{"formula": "monoclinic Co4Mn3WP4", "sg": "Pm", "xc": "PBE", "mean distance from W to its 15 nearest neighbours [Å]": 2.740, "mean distance from Mn to its 15 nearest neighbours [Å]": 2.719}